ZnMg3Te4 (I-42m, tetragonal), neutral Te vacancy | HSE06 | change of the net moment by a vacancy 0.00 μB
Cd2SrAs2 (P-3m1, trigonal), neutral Sr vacancy | r²SCAN+rVV10 | change of the net moment by a vacancy 0.00 μB
Ca5Te4S (R-3m, rhombohedral), neutral S vacancy | r²SCAN+rVV10 | change of the net moment by a vacancy 0.00 μB
VAl38N39 (P31m, trigonal), neutral N vacancy | r²SCAN | change of the net moment by a vacancy 1 μB
Ir3PtPb4O14 (R-3m, rhombohedral), neutral O vacancy | GGA-PBEsol | change of the net moment by a vacancy 0.00 μB
GeTa4O12 (I-4, tetragonal), neutral O vacancy | r²SCAN | change of the net moment by a vacancy 0.00 μB
Ta2Te2O11 (Pnma, orthorhombic), neutral O vacancy | r²SCAN | change of the net moment by a vacancy 0.00 μB
Rb2AgPbBiTe4 (P3m1), neutral Ag vacancy | r²SCAN+rVV10 | change of the net moment by a vacancy 0.00 μB